Computed values

When Li$_{10}$Zn$_{4}$O$_{9}$ in P4$_{2}$/nmc (biaxially strained by +1.5% in the (001) plane) is calculated with SG4, the electron band mass is 0.48 m₀.
When C$_{7}$H$_{7}$NO$_{2}$S$_{4}$ in P2$_{1}$/c (under 2 GPa pressure) is calculated with PBEsol+D3(BJ) (remark: doubtful), the electron band mass is 3.08 m₀.
When C$_{6}$Br$_{4}$S$_{4}$ in P2$_{1}$/c is calculated with HSE06+D3(BJ), the electron band mass is 1.53 m₀.
We ran r2SCAN+D3(BJ) on C$_{7}$H$_{8}$P$_{4}$Te in P2$_{1}$ and found that its electron band mass is 4.04 m₀.
We ran mTASK on ZrSnS$_{2}$Se$_{2}$ in P$\bar{3}$m1 and found that its electron band mass is 0.64 m₀.
We ran r2SCAN+D3(BJ)-ATM on SrZnGe$_{2}$O$_{6}$ in R$\bar{3}$ and found that its electron band mass is 0.38 m₀.
When Ba$_{2}$AuP in R3m is calculated with N12, the electron band mass is 0.43 m₀.
We ran HSE06 on Ca$_{2}$BiNbO$_{6}$ in C2/m (-2% strain applied along the [010] axis) and found that its electron band mass is 0.48 m₀.
When Li$_{2}$YScS$_{4}$ in P2/m is calculated with LDA (remark: doubtful), the electron band mass is 0.48 m₀.
We ran r2SCAN on HgMg$_{4}$Se$_{2}$Te$_{3}$ in R3m and found that its electron band mass is 0.15 m₀.
When zinc-blende magnesium selenide (shear strain of +3.38% between the [001] and [110] directions) is calculated with PBEsol+D3, the electron band mass is 0.19 m₀.
When Sr$_{2}$Sc$_{2}$O$_{5}$ in P4/mmm (same cell size and shape as Sr$_{2}$Lu$_{2}$O$_{5}$) is calculated with HISS, the electron band mass is 0.79 m₀.
We ran HSE06+D3 on CH$_{3}$N$_{3}$O$_{2}$S in P$\bar{1}$ and found that its electron band mass is 4.50 m₀.
When LaLuAl2O6 in P4/mmm is calculated with r2SCAN, the electron band mass is 0.51 m₀.
We ran TPSS on Ca$_{3}$Mg$_{6}$BiSb$_{2}$As$_{3}$ in P31m and found that its electron band mass is 0.34 m₀.
When C6H12N2O8 in P-1 is calculated with rVV10 (remark: doubtful), the electron band mass is 5.51 m₀.
We ran WC on 9R-zinc(II) sulfide and found that its electron band mass is 0.17 m₀. Experimentally, ZnS (hexagonal (C6v)) has an electron mass of 0.28 m_e (single crystal).
We ran OFR2 on Kr (krypton) in P6$_{3}$/mmc and found that its electron band mass is 0.55 m₀. As measured, Kr (solid, Fm-3m) has an electron mass of 0.5 m_e (from Wannier series of methyl iodide impurity, impurity absorption spectra).
We ran r2SCAN+rVV10 on C$_{34}$H$_{44}$ in P$\bar{1}$ (remark: doubtful: the cell isn't fully relaxed) and found that its electron band mass is 4.48 m₀.
We ran HSE06 on MgZnS2 in Pmc21 and found that its electron band mass is 0.23 m₀.
When wurtzite cadmium(II) telluride in P6$_{3}$mc (shear strain of +3.6% between the [11$\bar{2}$0] and [1$\bar{1}$00] directions) is calculated with PBEsol, the electron band mass is 0.06 m₀. In experiments on unstrained CdTe (zincblende, F-43m), the electron mass is 0.11 m_e (300 K).
We ran HSE06 on chalcopyrite copper aluminium disulphide (biaxially strained by -1% in the (001) plane) and found that its electron band mass is 0.30 m₀. In experiments on unstrained CuAlS2 (I-42d), the electron mass is 0.12 m_e (single crystal, exciton reflectivity analysis).
When Na$_{2}$TaNbO$_{6}$ in Imm2 is calculated with HSE06, the electron band mass is 0.46 m₀.
We ran r2SCAN+rVV10 on Be$_{2}$Si$_{2}$P$_{3}$As in P1 (P1 configuration, 58% heteroatomic pairs) and found that its electron band mass is 0.30 m₀.
When MgS in P3m1 is calculated with mBJ, the electron band mass is 0.34 m₀.
When Ge3Si in C2/m (+1.5% uniaxial strain along [100], other dimensions held) is calculated with PBEsol (remark: doubtful: the gap is so narrow that the bands may be inverted), the electron band mass is 0.11 m₀.
When ordered Sn$_{0.75}$Ge$_{0.25}$O$_{2}$ in Pmmm is calculated with mBJ, the electron band mass is 0.26 m₀.
When ScInGaCoO$_{6}$ in R3 is calculated with r2SCAN (remark: doubtful), the electron band mass is 2.63 m₀.
We ran LDA on C$_{16}$H$_{12}$N$_{8}$Se$_{2}$ in P$\bar{1}$ (under 3 GPa pressure) (remark: doubtful) and found that its electron band mass is 4.65 m₀.
We ran AK13 on CdMg3O4 in R-3m and found that its electron band mass is 0.56 m₀.
We ran rev-vdW-DF2 on SeO$_{2}$ (selenious anhydride) in Pmc2$_{1}$ (biaxially strained by -2% in the (010) plane) (remark: doubtful: it relaxed to a cell whose proportions differ from the given one's by over 8%) and found that its electron band mass is 1.39 m₀.
When 4H-GeC in P63mc (-3% uniaxial strain along [0001]) is calculated with r2SCAN, the electron band mass is 0.34 m₀.